{"formula": "WMoGe2Si2", "case": "(100) slab, thickness: approx. 8 Å, indexing: ordered cell, substitution: Sn for outermost Ge", "xc": "DFT-PBEsol", "electron work function [eV]": 4.48}
{"formula": "Ru2PAs", "sg": "Pmn21", "case": "(100) surface, 8.0 Å film", "xc": "DFT-PBEsol", "electron work function [eV]": 4.85}
{"formula": "InSbTe3", "sg": "R3m", "case": "2D sheet, 3 ML", "xc": "RPBE+D3", "remark": "doubtful", "electron work function [eV]": 5.04}
{"formula": "Pt2Si", "sg": "P-62m", "case": "(10-10) surface, 22.5 Å film", "expt.": "Pt2Si (I4/mmm): work function = 5.6 eV", "xc": "DFT-r2SCAN", "electron work function [eV]": 5.15}
{"formula": "CuAlAsI", "sg": "R3m", "case": "sheet, 4 layers", "xc": "PBE+D4", "remark": "doubtful", "electron work function [eV]": 4.23}
{"formula": "AlCu", "case": "(100) slab, ca. 9 Å thick", "xc": "DFT-r2SCAN", "electron work function [eV]": 4.04}
{"formula": "Ag", "case": "(0001) slab, ca. 7 Å thick", "xc": "RPBE", "electron work function [eV]": 4.35}
{"formula": "Hf2CSi", "sg": "Pmn2_1", "case": "(100)-oriented surface, 9.6 Å slab", "xc": "DFT-PBE", "electron work function [eV]": 4.06}
{"formula": "Ta2GaC MAX phase", "sg": "P63/mmc", "case": "(10-10) surface, 13.4 Å film", "xc": "DFT-PBEsol", "electron work function [eV]": 4.28}
{"formula": "WAs2", "sg": "C2/m", "case": "(100)-oriented surface, 8.0 Å slab", "xc": "DFT-PBE", "electron work function [eV]": 4.61}
{"formula": "LiTaO3", "sg": "Cmcm", "case": "(010) surface, 11.3 Å film", "xc": "DFT-PBEsol", "electron work function [eV]": 5.38}
{"formula": "B32 LiAl", "case": "(110)-oriented surface, 20.2 Å slab", "xc": "DFT-PBE", "electron work function [eV]": 4.03}